Calculated properties

r2SCAN+U gives Ra3Fe2CmO9 (P-3m1) a hole effective mass in the ab plane of 2.2 m0 and a c-axis hole effective mass of 11 m0.

r2SCAN+U shifted to the HSE06 gap predicts that NiAl2O4 (Cm) has a static index of refraction (electronic only) of 1.79, an ion-clamped dielectric constant of 3.20, a real part of the complex refractive index at 589 nm of 1.81, a zero-frequency electronic birefringence Δn(0) of 0.012, a birefringence Δn at 589 nm of 0.013 and a reciprocal dispersive power of 52. In the lab, NiAl2O4 (Fd-3m) shows a refractive index of 1.875 (at 589 nm).